Calculated properties

Q: What does LDA+SOC give for a (100)-oriented surface of Fe₃Al₄ in I4/mmm (thickness t = 4.5 Å) (remark: doubtful: it includes the strain energy of another functional's geometry)?
A: The surface energy γ is 2.62 J/m².

Task: estimate the LDA result for a (100)-oriented film of AgZnVO₄ (approx. thickness 8 Å, S instead of the outermost O).
Answer: E_vac − E_CBM 5.00 eV

Q: What does r²SCAN give for tungsten substituting for molybdenum in TaVMoRu in P4mm (1 of 8 replaced)?
A: The ΔE_sub is 0.18 eV.

Q: What does optB88-vdW give for Ti₃Cu₂Al₄ in C2/m (remark: doubtful: it includes the strain energy of another functional's geometry)?
A: The formation energy from the elements is -0.35 eV atom⁻¹.

Task: estimate the r²SCAN result for hafnium substituting for ruthenium in B2 VRu (dopant: Hf, 12.5%).
Answer: unit-cell parameter a 3.014 Å, mean distance between the dopant and its 8 nearest neighbours 2.639 Å and relative change in volume per atom 2.788 %

Q: What does r²SCAN give for SnGe₉ in I4̄m2?
A: The D(E) averaged from about 0.4 eV below to about 0.4 eV above E_F is 0.032 states/eV per atom.

Q: What does PBEsol give for a (001)-oriented surface of scheelite-type lithium scandium tetrafluoride (thickness t = 12.5 Å)?
A: The surface energy γ is 0.41 J/m².

Q: What does rVV10 give for a 2D sheet of magnesium iodide in P3m1 (number of layers: 1)?
A: The E_vac − E_CBM is 3.00 eV.